| Compound | Symmetry | System | Functional | Density of electronic states g(E) within roughly 0.4 eV on either side of the Fermi level [states/eV per atom] |
|---|---|---|---|---|
| tetragonal Ag₁₂Zn₃Ga | No. 123 | neutral Ag-on-Zn antisite defect (AgZn) (site 1 of 2), 32-atom host supercell | r²SCAN | 0.260 |
| orthorhombic Nb₃AlC | No. 63 | neutral missing Nb atom (VNb) (15-fold site), 30-atom host supercell | HSE | 0.392 |
| tetragonal SrPdSb | No. 109 | Na on the Sr site (NaSr), 1 out of 10 | vdW-DF-cx | 0.471 |
| tetragonal LaCePt₈In₂ | No. 115 | - | BEEF-vdW | 1.149 |